Calculated properties

thermal ALD of copper on Cu(111) with [CuCl]3 as the precursor and CH3CH(CH3)OH as the co-reactant, doses: 10 Pa for 2 s then 100 Pa for 10 s, with 5 s purges | a mean-field microkinetic model on r2SCAN+rVV10//rev-vdW-DF2 (worse than guessing on published processes) (remark: this model missed its lab check; growth may be false or begin too cold, as the functionals may put it too far downhill; no growth of Cu) | net Cu loading per cycle at T = 100 °C: 0.00 atoms/nm² | net Cu loading per cycle at T = 200 °C: 0.00 atoms/nm² | net Cu loading per cycle at T = 300 °C: 0.00 atoms/nm² | net Cu loading per cycle at T = 400 °C: 0.00 atoms/nm²